Simulation summary

Calculations on a surface O atom (bonded to 2 Hf, and to Nb of the adsorbate; 0.6 Å below the adsorbate-free surface's top heavy atom) beside intact adsorbed NbCl5 on hydroxylated (1̄11) face of monoclinic-phase HfO₂ bearing 2.3 terminal and 2.3 bridging OH groups per square nanometer (surface concentration Γ = 0.76 nm⁻²) with r2SCAN on r2SCAN+rVV10 geometries (remark: a bond of the surface opens) yield a net Bader charge of the oxygen atom in the ground state of -1.16 e and a Bader charge of O with the core hole (hole charge included) of -0.76 e.

With r2SCAN on r2SCAN+rVV10 geometries, we obtain for a surface O atom (bonded to 2 Ti, and to C of the adsorbate; 0.2 Å above the adsorbate-free surface's top heavy atom) beside intact adsorbed hexafluoroacetylacetone (enol) on clean (101)-oriented anatase-type TiO₂ surface (surface concentration Γ = 0.86 nm⁻²) (remark: at best metastable, as a reacted form is lower) a net Bader charge of the oxygen atom in the ground state of -1.18 e and a Bader charge of O with the core hole (hole charge included) of -0.73 e.

Calculations on an O atom (bonded to H and C, and to La of the surface; donating an H bond to O) of intact adsorbed acetylacetone (enol) on bare hexagonal La2O3(0001) (coverage 0.83 per nm²) with r2SCAN on r2SCAN+rVV10 geometries (remark: at best metastable, as a reacted form is lower) yield a net Bader charge of the oxygen atom in the ground state of -1.25 e.

With r²SCAN, we obtain for Ge on Zr's site next to Ge on Zr's site in monoclinic ZrO2 [P21/c] (charge -2) a Q_O (Bader, single atom at r = 1.3 Å from the defect centre) of -1.29 e, a Q_O (Bader, single atom at r = 2.0 Å from the defect centre) of -1.31 e, a Q_O (Bader, single atom at r = 2.3 Å from the defect centre) of -1.31 e, a Q_O (Bader, single atom at r = 2.4 Å from the defect centre) of -1.31 e, a Q_Zr (Bader, single atom at r = 2.8 Å from the defect centre) of 2.65 e and a Q_O (Bader, single atom at r = 2.9 Å from the defect centre) of -1.33 e.

Calculations on an O atom (in a molecule with no bond to the surface; bonded to C and Si; one of 3 alike) of intact adsorbed SiPh(OMe)3 on (101) surface of α-cristobalite SiO₂ bearing 2.4 trimethylsiloxy and 2.4 OH groups per square nanometer (surface concentration Γ = 0.61 nm⁻²) with r2SCAN on r2SCAN+rVV10 geometries (remark: one of several forms of this termination) yield a net Bader charge of the oxygen atom in the ground state of -1.39 e, a Bader charge of O with the core hole (hole charge included) of -0.79 e, an extra electrons in the adsorbate's Bader volumes with the core hole relative to the ground state (overestimate of charge transfer) of 0.06 and a peak-to-peak variation of the initial-state oxygen 1s shift among like atoms of 0.32 eV.

With r2SCAN on r2SCAN+rVV10 geometries, we obtain for a surface O atom (bonded to H and 2 Zn; accepting an H bond from O; 0.2 Å above the adsorbate-free surface's top heavy atom) beside intact adsorbed SiF4 on (0001)-oriented wurtzite-phase ZnO, surface-hydroxylated to 5.6 bridging OH groups/nm² (surface concentration Γ = 0.92 nm⁻²) (remark: the slab has an unscreened polarization field; a bond of the surface opens) a net Bader charge of the oxygen atom in the ground state of -1.27 e and a Bader charge of O with the core hole (hole charge included) of -0.82 e.

Calculations on a surface O atom (bonded to Mo of the adsorbate; 3.5 Å above the adsorbate-free surface's top heavy atom) beside reacted MoF6 (split into F5MoO (with O from the slab, on In) and F (on In)) on bixbyite (Ia-3) In₂O₃ with a hydroxylated (111) face carrying bridging OH at an areal density of 3.4 nm⁻² (surface concentration Γ = 0.56 nm⁻²) with r2SCAN on r2SCAN+rVV10 geometries (remark: other products may be lower; less sure, as electrons probably drifted into a level that the hole pulls down) yield a Bader charge of O with the core hole (hole charge included) of -0.47 e.

With r2SCAN on r2SCAN+rVV10 geometries, we obtain for a surface O atom (bonded to Si, and to Si of the adsorbate; accepting an H bond from N; level with the adsorbate-free surface's top heavy atom) beside intact adsorbed Si2Cl6 on OH- and NH-covered beta-phase Si₃N₄(0001) (6.0 and 6.0 per nm², respectively) (surface concentration Γ = 0.67 nm⁻²) (remark: the surface is metastable, as it has a lower form; partly dissociated, with a bond stretched by over 18%; a bond of the surface opens) a net Bader charge of the oxygen atom in the ground state of -1.64 e and a Bader charge of O with the core hole (hole charge included) of -0.95 e.

Calculations on an O atom (in C4H10AlO; bonded to C and Al; accepting an H bond from O) of the adsorbed product of the step O-AlEt2* + H2O2 → O-AlEt(OEt)* + H2O (earlier: AlEt3 monomer binds at O-H and loses Et as C2H6) on hydroxylated α-Al2O3(0001), with 15.3 bridging OH per nm² (coverage 0.73 per nm²) with r2SCAN on r2SCAN+rVV10 geometries (remark: the product may have lower forms) yield a net Bader charge of the oxygen atom in the ground state of -1.37 e, a Bader charge of O with the core hole (hole charge included) of -0.78 e and an extra electrons in the adsorbate's Bader volumes with the core hole relative to the ground state (overestimate of charge transfer) of 0.12.

Calculations on an O atom (bonded to H and C, and to Si of the surface) of intact adsorbed MeOH on unterminated 4H-SiC(112̄0) surface (surface concentration Γ = 0.93 nm⁻²) with r2SCAN on r2SCAN+rVV10 geometries (remark: at best metastable, as a reacted form is lower) yield a net Bader charge of the oxygen atom in the ground state of -1.35 e, a Bader charge of O with the core hole (hole charge included) of -0.86 e and an extra electrons in the adsorbate's Bader volumes with the core hole relative to the ground state (overestimate of charge transfer) of 0.28.

Calculations on one additional O atom incorporated in an amorphous Pd₈₀Si₂₀ matrix (in one cell, at the most stable site, with nearby atoms Si 1.66, Pd 2.29, Pd 2.38, Pd 2.39 Å away) with r²SCAN (remark: a learned potential made the glass) yield a Bader atomic charge q(O) of -1.30 e, an estimated oxygen partial volume v_O of 6.4 Å3 and a largest displacement of any host atom (here Pd) of 0.72 Å.

With r²SCAN, we obtain for Al_Hf–W_Hf in hafnium zirconate [Pc, no. 7] (defect with net charge +1 in the polar orthorhombic polymorph, (001) planes occupied alternately by hafnium and zirconium) a Q_O (Bader, single atom at r = 1.0 Å from the defect centre) of -1.36 e, a Q_O (Bader, single atom at r = 1.6 Å from the defect centre) of -1.15 e, a Bader charge on a single O atom at 2.4 Å from the defect centre, the lower of 2 distinct values there of -1.41 e, a Bader charge of one O atom 2.4 Å from the defect center (higher value of the 2 types at that distance) of -1.25 e, a Q_O (Bader, single atom at r = 2.7 Å from the defect centre) of -1.43 e and a Q_O (Bader, single atom at r = 2.8 Å from the defect centre) of -1.37 e.

With r²SCAN, we obtain for N_O–V_O in α-stannous oxide (charge state -1) a mean Bader charge on 2 O atoms at 4.1 Å from the defect centre of -1.31 e, a mean Bader charge on 2 O atoms at 4.8 Å from the defect centre of -1.32 e and a mean Bader charge on 2 O atoms at 4.9 Å from the defect centre of -1.32 e.

Calculations on Zr on Ga's site next to interstitial H in β-Ga2O3 [C2/m] (charge 0, on the Ga site with 6 O at 1.94 to 2.07 Å) with r²SCAN yield a mean Bader charge on 2 O atoms at 1.8 Å from the defect centre of -1.29 e, a mean Bader charge on 2 Ga atoms at 2.3 Å from the defect centre of 1.89 e, a mean Bader charge on 2 O atoms at 2.5 Å from the defect centre of -1.32 e, a Q_O (Bader, single atom at r = 2.6 Å from the defect centre) of -1.29 e, a Q_O (Bader, single atom at r = 2.8 Å from the defect centre) of -1.30 e and a Q_Ga (Bader, single atom at r = 3.0 Å from the defect centre) of 1.90 e.